DFT results

When a bilayer of BiTeCl (Te-Bi-Cl from the bottom) in AbC BaC stacking (sites lettered from the bottom, anions in capitals) is calculated with rev-vdW-DF2 (remark: not checked against measurements), the electrostatic potential offset between vacuum plateaus (top minus bottom) is -1901.7 mV, the interlayer shear mode of rigid layers is 14.1 cm⁻¹ and the wavenumber of the rigid-layer breathing mode is 22.7 cm⁻¹. When a parallel bilayer of MgCl2 on PtSe2 in AbC CaB stacking (sites lettered from the bottom, anions in capitals, strained to a common lattice) is calculated with HSE06-D3(BJ) on r2SCAN+rVV10 geometries (remark: not checked against measurements), the electrostatic potential offset between vacuum plateaus (top minus bottom) is 75.4 mV.